{"compound": "tetragonal CrRb2Br4", "space_group": "I4/mmm", "method": "r²SCAN+rVV10", "ΔH_f [eV per atom]": -1.77}
{"compound": "Cs2InGaH4", "space_group": "Amm2", "method": "TASK", "hole effective mass (harmonic mean over directions) [m₀]": 0.259}
{"compound": "hexagonal Rh3Ru3MoTa", "space_group": "P-6m2", "method": "BLYP", "remark": "doubtful: it includes the strain energy of another functional's geometry", "ΔH_f [eV per atom]": -0.22}
{"compound": "half-Heusler CoVGe", "method": "DFT-r2SCAN", "calculated energy gap [eV]": 0.93}
{"compound": "monoclinic ordered CdS0.25Se0.75", "space_group": "Pm", "method": "evGW0@r²SCAN", "calculated energy gap [eV]": 1.51}
{"compound": "rhombohedral TaLaBa2O6", "space_group": "R-3", "method": "vdW-DF2", "remark": "without LO-TO splitting", "highest phonon wavenumber at q = 0 (without LO–TO splitting) [1/cm]": 728}
{"compound": "monoclinic Ti3VSi2Ge2", "space_group": "Pm", "method": "r²SCAN+D3(BJ)", "volume per atom [Å³/atom]": 14.7}
{"compound": "tetragonal Cu4FeS4", "space_group": "I-42m", "system": "at a pressure of 4.5 GPa", "method": "WC", "volume per atom [Å³/atom]": 15.7}
{"compound": "rhombohedral CdPb3S2Se2", "space_group": "R3m", "system": "[11-20]–[1-100] shear strain: +3.6%", "method": "DD-r²SCANH", "calculated energy gap [eV]": 1.09}
{"compound": "trigonal Ga2Cd2S5", "space_group": "P-3m1", "method": "r²SCAN+rVV10", "remark": "doubtful: it includes the strain energy of another functional's geometry", "ΔH_f [eV per atom]": -0.80}
{"compound": "zinc-blende InP", "system": "[001]–[110] shear strain: +1.8%", "method": "vdW-DF-cx", "lowest ω_opt(Γ) (< 0 if imaginary) [1/cm]": 296.6}
{"compound": "tetragonal Sn2PtSrSi", "space_group": "I4mm", "system": "fixed BaPtSn2Si cell", "method": "DFT-PBEsol", "density of states within about 0.2 eV of the Fermi energy [states/eV per atom]": 0.301}